Task: estimate the r2SCAN on r2SCAN+rVV10 geometries result for a surface Hf atom (bonded to 6 O, and to N of the adsorbate; 1.0 Å below the adsorbate-free surface's top heavy atom; one of 3 alike) beside the adsorbed product of the step Hf(NEtMe)4 → Hf(NEtMe)3* + NEtMe* on clean monoclinic HfO₂(1̄11) slab (coverage 0.76 per nm²) (remark: the product may have lower forms).
Answer: Q_Bader of Hf (ground state) 2.61 e, Q_Bader of Hf (final state, incl. core-hole charge) 2.73 e and max–min spread in initial-state Hf 4f7/2 chemical shifts among like atoms 0.29 eV